DFT results

At the r2SCAN meta-GGA level, tetragonal HfN2W3 (P4mm, No. 99) shows a DOS near E_F (about ±0.2 eV) of 0.301 states/eV per atom, an arithmetic mean of the Voigt and Reuss shear moduli of 171.5 GPa, a polycrystalline Young's modulus (Hill) of 436.1 GPa, a C11 of 544.1 GPa, a C12 of 233.5 GPa and a C13 of 189.8 GPa.
At the OFR2 level, monoclinic AgAu6In2 (C2/m, No. 12) shows a DOS near E_F (about ±0.2 eV) of 0.310 states/eV per atom.
At the r2SCAN meta-GGA level, tetragonal CoMo2 (I4/mcm, No. 140) shows a DOS near E_F (about ±0.2 eV) of 1.031 states/eV per atom.
According to DFT (PBEsol), Sc2TiNbGe2 (P-4m2) (-3% biaxial strain in the (001) plane) has a DOS near E_F (about ±0.2 eV) of 0.976 states/eV per atom, an energy relative to the unstrained structure of 24.32 meV/atom and an average in-plane normal stress (+ tensile, − compressive) of -7.333 GPa.
At the DFT-LDA level, monoclinic AgCa2Ge2 (C2/m, No. 12) (same cell size and shape as Ca2CuGe2) shows a DOS near E_F (about ±0.2 eV) of 0.303 states/eV per atom.
At the HSE06 hybrid DFT level, tetragonal BW2 (I4/mcm, No. 140) (under 9 GPa) shows a DOS near E_F (about ±0.2 eV) of 0.421 states/eV per atom.
At the HSE06 hybrid DFT level, rhombohedral Ag2In3Zn3 (R32, No. 155) (remark: doubtful) shows a DOS near E_F (about ±0.2 eV) of 0.136 states/eV per atom.
At the r2SCAN meta-GGA level, monoclinic As3Mo2 (C2/m, No. 12) ((001) in-plane biaxial strain of +1.6%) shows a DOS near E_F (about ±0.2 eV) of 0.392 states/eV per atom, an energy relative to the unstrained structure of 6.613 meV/atom and an average in-plane normal stress (+ tensile, − compressive) of 3.598 GPa.
According to SOGGA, hexagonal Cu2SnZr (P63/mmc, No. 194) ((0001) in-plane biaxial strain of -1.2%) has a DOS near E_F (about ±0.2 eV) of 0.237 states/eV per atom, an energy relative to the unstrained structure of 4.395 meV/atom and an average in-plane normal stress (+ tensile, − compressive) of -3.562 GPa.
According to MS-PBEl, tetragonal CaFe4LaPb4 (P4/mmm, No. 123) has a DOS near E_F (about ±0.2 eV) of 0.750 states/eV per atom, a DOS spin polarization near E_F of -36.84 % and a largest single-site spin moment (m_max) of 2.905 μB.
According to LAK, cubic AuHfMnRh (F-43m, No. 216) has a DOS near E_F (about ±0.2 eV) of 0.548 states/eV per atom, an average v_F of 6.315 10⁵ m/s, a DOS spin polarization near E_F of -11.95 % and a largest single-site spin moment (m_max) of 4.167 μB.
At the AM05 level, tetragonal Ni2Pt5 (I4/mmm, No. 139) shows a DOS near E_F (about ±0.2 eV) of 1.767 states/eV per atom, a DOS spin polarization near E_F of -16.87 % and a largest single-site spin moment (m_max) of 0.591 μB.
According to DFT-LDA, monoclinic Cd3Si2Y2 (C2/m, No. 12) has a DOS near E_F (about ±0.2 eV) of 0.472 states/eV per atom.
At the r2SCAN meta-GGA level, Ta2VFe3 (R-3m) (remark: doubtful) shows a DOS near E_F (about ±0.2 eV) of 0.731 states/eV per atom, a DOS spin polarization near E_F of 19.62 %, an arithmetic mean of the Voigt and Reuss shear moduli of 103.2 GPa, a polycrystalline Young's modulus (Hill) of 261.6 GPa, a C11 of 338.0 GPa and a C12 of 118.0 GPa.
According to DFT (PBEsol), Pt4NiCu3 (P4/mmm) has a DOS near E_F (about ±0.2 eV) of 0.958 states/eV per atom, a DOS spin polarization near E_F of -25.48 % and a largest single-site spin moment (m_max) of 0.776 μB.
According to DFT (PBEsol), orthorhombic GeSiTi2 (Pmmm, No. 47) (+1.5% shear, axes [001] and [100]) has a DOS near E_F (about ±0.2 eV) of 0.594 states/eV per atom, an average v_F of 3.703 10⁵ m/s, an energy relative to the unstrained structure of 0.670 meV/atom and a shear stress of 0.977 GPa.